Simulation summary

[HSE06 ΔSCF on r²SCAN geometries] m-HfO2, pair made of carbon incorporated on the oxygen sublattice and lanthanum incorporated on the hafnium sublattice (CO–LaHf), charge +3, on the O site with 3 Hf at 2.04 to 2.14 Å, atom: C with 2 O at 1.30 to 1.33 Å and 2 Hf at 2.38 to 2.65 Å, part of the defect (remark: such values missed their lab check): ΔEB(C 1s) relative to C_i (q = +4) = -2.73 eV
[r²SCAN+rVV10] Al-substituted polar orthorhombic Hf0.75Zr0.25O2 with Al on 6.25% of cation sites and 1.56% of the O sites vacant to compensate it, fully relaxed, single Hf23Zr7Al2O63 SQS: average Bader charge of Al = 2.59 e, average Bader charge of Hf = 2.73 e, average Bader charge of Zr = 2.68 e, average Bader charge of O = -1.38 e
[DD-PBE0 on HSE06 geometries] alpha-Al2O3 (space group #167), sodium incorporated on the aluminum sublattice (NaAl), charge -1, spin 1/2, about C1 symmetry, nucleus: Al with 6 O at 1.81 to 2.04 Å, 1.88 Å from the atom with the most spin: ²⁷Al nuclear quadrupole coupling constant (NQCC) = -4.66 MHz, net spin within the atom's Voronoi cell = -0.009 electrons
[PBE0-D3(BJ) on r²SCAN+rVV10 geometries] amorphous-phase GeO2, reaction Ge-O + HBr → Ge-Br + H-O of one molecule with one Ge-O bond, reaction at the bond whose TS lies lowest of those examined (remark: barely checked against measurements; a learned potential made the glass; probably about 0.2 eV too low, to judge by coupled cluster on molecules; the attacked bond doesn't fully break; a higher saddle may lie on the way): reaction barrier measured from the molecule's most stable state beside the bond = 0.21 eV
[HISS] cubic Y2O3 (space group #206), antimony incorporated on the yttrium sublattice (SbY), at the Y site with 6 O neighbors (average distance 2.28 Å), spin moment 0 μB in the 0 charge state and 1 μB in the -1 charge state, with the -1 charge state in a metastable structure (remark: one charge is never the lowest (negative U); such values missed their lab check): vertical electron photoionization energy of the defect in charge state -1 = 2.94 eV
[rev-vdW-DF2] elementary step CH3OH(ad) → CH2OH(ad) + H(ad) on acac-modified Mo(110) (ligand density 2.3 nm⁻²), 1.75 nm² cell, acac: acetylacetonate (remark: this method missed its lab check on clean surfaces' barriers; the layer has a lower arrangement that the search missed; the barrier may be too high, as the path starts above the reactants' lowest state): activation barrier relative to the adsorbed reactant = 1.12 eV, reverse barrier referenced to the products adsorbed separately = 1.24 eV
[a mean-field microkinetic model on rev-vdW-DF2 (worse than guessing on published processes)] thermal ALD of Rh on Rh(100) from Rh(hfac)(CO)2, then Al(CH3)3, doses: 10 Pa for 2 s then 100 Pa for 10 s, with 5 s purges, hfac: hexafluoroacetylacetonate (remark: this model missed its lab check; the model has no sink for the precursor's carbon, so any that stays limits growth; saturation is unsure, as dense layers rebuild the surface; no growth of Rh, with solid C favoured; that may be false, as this functional puts deposition too far uphill): net Rh deposition per ALD cycle at 100 °C = 0.00 atoms/nm², net Rh deposition per ALD cycle at 200 °C = 0.00 atoms/nm², net Rh deposition per ALD cycle at 300 °C = 0.00 atoms/nm², net Rh deposition per ALD cycle at 400 °C = 0.00 atoms/nm²
[HSE06] an O vacancy in amorphous Sn-Zn oxide (Sn:Zn = 1:2), mean over 6 sites with 1 Sn + 3 Zn around the O site (remark: a learned potential made the glass; not checked against measurements; the RPA puts such levels lower in energy; some of its traps are shallow in r2SCAN, and may ionise in a larger cell): transition level ε(0/2+) measured down from the CBM = -0.04 eV, (+2/0) charge transition level below the conduction band minimum, after any downhill hop in each charge state = -0.18 eV, trap depth of ε(+2/0) below the CBM, no hop between the two charge states = 0.10 eV